Calculated properties

Formula, Case, Theory, Remark, Work function of the adsorbate-covered surface [eV]
adsorbate-free Ir (111) facet, "adsorbed product of the step CCTBA → CO* + C11H10Co2O5* (CCTBA dissociates at its Co-C bond), surface coverage 0.98 nm⁻²", r2SCAN on r2SCAN+rVV10 geometries, the product may have lower forms, 5.17
Ru(0001) with one hcp-bound O atom per four top-layer Ru atoms (2×2 periodicity), "intact adsorbed Mo(NtBu)2(NMe2)2, surface coverage 0.57 nm⁻²", r2SCAN on r2SCAN+rVV10 geometries, -, 3.75
adsorbate-free Co (0001) facet, "reacted GeCl4 (split into Ge (on Co) and 4 × Cl (on Co)), surface coverage 1.19 nm⁻²", r2SCAN on r2SCAN+rVV10 geometries, other products may be lower, 5.02
(111) surface of TiN with a full NH overlayer where the next nitrogen layer would lie, "intact adsorbed HfF4, surface coverage 1.08 nm⁻²", r2SCAN on r2SCAN+rVV10 geometries, an idealized termination, 5.41
bare Ti(0001), "adsorbed product of the step SiH4 → SiH3* + H*, coverage 0.84 per nm²", r2SCAN on r2SCAN+rVV10 geometries, the product may have lower forms, 4.52
bare Pt(111), "adsorbed product of the step WCl4* → WCl3* + Cl* (earlier: WCl5 dissociates at its bond to Cl), coverage 0.94 per nm²", r2SCAN on r2SCAN+rVV10 geometries, the program warned about the relaxation's electronic state; the product may have lower forms, 5.45
clean (001) face of TiSi2 in the C54 structure, "intact adsorbed ZrCp(NMe2)3, surface coverage 0.64 nm⁻²", r2SCAN on r2SCAN+rVV10 geometries, "the thin slab distorts; the surface is metastable, as it has a lower form; at best metastable, as a reacted form is lower", 2.97
"bare cubic TaN(100), distorted", "intact adsorbed SiMe3(OMe), coverage 0.65 per nm²", r2SCAN on r2SCAN+rVV10 geometries, "the thin slab distorts; the surface is metastable, as it has a lower form; at best metastable, as a reacted form is lower", 2.50
adsorbate-free Ta (110) facet, "reacted NF3 (split into N (on Ta) and 3 × F (on Ta)), surface coverage 0.81 nm⁻²", r2SCAN on r2SCAN+rVV10 geometries, other products may be lower, 4.62
adsorbate-free Pd (111) facet, "reacted Cl2 (split into 2 × Cl (on Pd)), surface coverage 0.95 nm⁻²", r2SCAN on r2SCAN+rVV10 geometries, other products may be lower, 5.41